Simulation summary

1. InGaZnO4 (amorphous, quench rate = 270 K/ps), In atom (bonded to 6 O; 3.28 Å from the defect) at interstitial H (charge +1; as a hydroxyl; nearest metals Ga at 2.4 Å, In at 2.6 Å, In at 2.8 Å, Zn at 2.9 Å and Ga at 3.1 Å): HSE06 on r2SCAN geometries (remark: such values missed their lab check, which had only other elements; a learned potential made the glass) quadrupole coupling C_Q of ¹¹⁵In 166 MHz
2. a-InGaO (In:Ga = 3:1), In atom (bonded to 6 O; 2.77 Å from the defect) at interstitial H (charge -1; as a hydroxyl; nearest metals In at 2.7 Å, In at 2.7 Å, In at 2.7 Å, In at 2.8 Å and In at 2.9 Å): LAK on r2SCAN geometries (remark: such values missed their lab check, which had only other elements; a learned potential made the glass; it may ionize in a larger cell; metals trap two of the electrons, and in HSE06 such forms are almost never as stable as charge +1; the sign means little, as η is near 1) quadrupole coupling C_Q of ¹¹⁵In -179 MHz
3. amorphous In-Ga-Zn oxide (In:Ga:Zn = 3:1:2), In atom (bonded to 5 O at 2.06 to 2.26 Å), defect-free, quenched sample 6: r2SCAN (remark: such values missed their lab check, which had only other elements; a learned potential made the glass) quadrupole coupling C_Q of ¹¹⁵In -330 MHz, field-gradient asymmetry η 0.23
4. amorphous In-Ga-Zn oxide (In:Ga:Zn = 2:1:1), In atom (bonded to 6 O; 3.94 Å from the defect) at an O vacancy holding two H (charge 0; as two H on metals; the missing O was bonded to 4 In; nearest metals In at 1.9 Å, In at 2.4 Å, In at 2.6 Å, In at 3.5 Å and In at 3.6 Å): LAK on r2SCAN geometries (remark: such values missed their lab check, which had only other elements; a learned potential made the glass; includes a lasting rearrangement of the glass) quadrupole coupling C_Q of ¹¹⁵In -153 MHz
5. In-Ga-Zn oxide (amorphous, 1:1:2 metal atomic ratio), In atom (bonded to 5 O at 2.10 to 2.25 Å), defect-free, quenched sample 1: LAK on r2SCAN geometries (remark: such values missed their lab check, which had only other elements; a learned potential made the glass; the sign means little, as η is near 1) quadrupole coupling C_Q of ¹¹⁵In 210 MHz
6. In2O3 in the amorphous phase, In atom (bonded to 6 O at 2.06 to 2.40 Å), defect-free, quenched sample 2: r2SCAN with semicore states (remark: such values missed their lab check, which had only other elements; a learned potential made the glass) quadrupole coupling C_Q of ¹¹⁵In -105 MHz
7. In-Ga-Zn oxide (amorphous, 10:1:1 metal atomic ratio), In atom (bonded to 6 O at 2.04 to 2.40 Å), defect-free, quenched sample 4: r2SCAN with semicore states (remark: such values missed their lab check, which had only other elements; a learned potential made the glass; the sign means little, as η is near 1) quadrupole coupling C_Q of ¹¹⁵In -175 MHz